Simulation summary

Calculations on monoclinic ruthenium tetraphosphide (P21/c) (temperature: 600, bands: hse06, carriers: holes, doping: 19) with strained cells' levels (r²SCAN, without spin-orbit coupling) yield a hole deformation potential of 2.0 eV.

Calculations on monoclinic Y3AgCuAuTe6 (Cm) with strained cells' levels (r²SCAN, without spin-orbit coupling) yield a hole deformation potential of 1.7 eV.

With strained cells' levels (r²SCAN, without spin-orbit coupling), we obtain for cubic PtGeTe (P213) (temperature: 300, bands: hse06, carriers: holes, doping: 19) a hole deformation potential of 2.0 eV.

Calculations on trigonal InGeTe3 (P-31m) with strained cells' levels (r²SCAN, without spin-orbit coupling) yield a hole deformation potential of 2.1 eV.